Crystal	Space group	System	Functional	Remark	Result
Bi5SeS4	Immm	-	PET-OMAD-S (machine-learned potential)	-	lowest optical phonon frequency at Γ (imaginary shown as negative) -76.65 cm^-1
Ca3GeO5	P-43m, No. 215	-	RS-DDH	-	theoretical minimum direct energy gap 5.105 eV
GaMo2C MAX phase	-	+0.75% uniaxial strain along [11-20]	PET-MAD-S 1.6 (machine-learned potential)	-	strain energy 0.367 meV/atom; uniaxial normal stress (compression negative) 1.248 GPa
Pd-Ag compound PdAg	Pmmn, No. 59	-	r2SCAN	-	θD^el 271.3 K
Mo2Ga3Si (molybdenum gallium silicide)	Fdd2, No. 43	-	PBEsol	-	mean atomic volume 16.7 Å³/atom
MgCd3Se3Te	Pmm2	-0.5% biaxial strain in the (001) plane	PET-OMAD-S (machine-learned potential)	-	strain energy 0.375 meV/atom; average in-plane stress (tensile positive) -0.522 GPa
Ir-Re compound IrRe3	Pm-3m, No. 221	-	PET-OMat-S (machine-learned potential)	-	ΔHf -0.09 eV atom⁻¹
NiAs-type niobium monosulfide	P6_3/mmc, No. 194	+3% uniaxial strain along [1-100]	LAK	-	theoretical band gap 0.00 eV
Sc-Os-Ni compound Sc2OsNi	P4/mmm, No. 123	-	PBEsol+DMFT	-	largest screened d-shell local moment in the paramagnetic phase 0.040 Bohr magnetons; max. instantaneous d moment 0.993 Bohr magnetons; quasiparticle mass renormalization 1.073
cesium sodium scandium chloride	P4/mmm, No. 123	P4/mmm order with 33% unlike pairs	PBEsol	-	energy relative to the ordered Fm-3m structure 90.52 meV/atom
Al2Ga3N3As2	Cm, No. 8	-	SevenNet-l3i5 (machine-learned potential)	-	bulk modulus K 81 GPa
Mn6Te5S	R32	-	r2SCAN	not the ground state; doubtful: it relaxed to a cell whose proportions differ from the given one's by over 8%	mean atomic volume 24.2 Å³/atom
FePt4PdAs (iron platinum palladium arsenide)	P4/mmm, No. 123	-	r2SCAN	-	ΔHf -0.30 eV atom⁻¹
selenium trioxide	Cmcm, No. 63	at 4 GPa	HSE06+BSE	-	lowest direct exciton binding energy 1.970 eV; optical gap (lowest bright exciton) 2.940 eV
Nb-Co compound NbCo	Pnma, No. 62	-	HSE06	-	theoretical band gap 0.00 eV
PbTaNO2	P4mm	-	SevenNet-l3i5 (machine-learned potential)	without LO-TO splitting	highest optical phonon frequency at Γ 777 cm^-1
aluminum monoselenide	-	freestanding sheet, -2% biaxial strain in its plane	PBEsol	-	electron affinity 4.02 eV
Fe-Ir-Rh compound FeIr2Rh	I-4m2, No. 119	-	PBEsol	-	unit-cell edge length a 3.758 Å; c 7.515 Å; crystallographic density Dx 16.99 g cm⁻³; mean distance to the closest neighbouring atom 2.657 Å
Be-Fe-Pb compound Be4FePb	F-43m, No. 216	-	r2SCAN	-	ΔHf 0.39 eV atom⁻¹
Ba2SbTaO6	C2/m, No. 12	-	r2SCAN	-	ΔHf -2.78 eV atom⁻¹
AuCd4	I4/m	-	LDA	-	theoretical band gap 0.00 eV
Nb-Ni-Al compound NbNi2Al	P4/mmm, No. 123	on the lattice of NbPd2Al	PBEsol	-	density of states within about 0.2 eV of the Fermi energy 0.871 states/eV per atom; average electron speed at the Fermi level 3.659 10⁵ m/s; Hill shear modulus 51.93 GPa; Young's modulus (Voigt–Reuss–Hill average) 130.5 GPa; elastic constant C11 163.8 GPa; elastic constant C12 52.35 GPa
CaBi2O6	P-31m	-1% biaxial strain in the (10-10) plane	HSE06	-	theoretical minimum direct energy gap 3.017 eV; directionally averaged hole effective mass (harmonic mean) 3.756 m0; strain energy 1.496 meV/atom; average in-plane stress (tensile positive) -1.414 GPa
SnHf2GeO8	I-4m2, No. 119	+1.5% shear strain between [110] and [001]	HSE06+BSE	-	real part of the complex refractive index at 589 nm with excitonic effects 2.131